Calculated properties

Q: What does r2SCAN+rVV10 give for the etch step (*O)3Zr(OH) + HF(g) + H2O(g) → (*O)3ZrF + H2O(g) + H2O(g) (HF replacing OH, with H2O as the proton's relay; Zr in place of the reacting Si atom) on α-cristobalite SiO₂(101) surface with 4.9 single silanols/nm² (1.63 nm² cell) (remark: a lower adsorbed state, with the proton already passed, may exist)?
A: The zero-point correction to the co-adsorption energy of both molecules before reaction is 0.19 eV.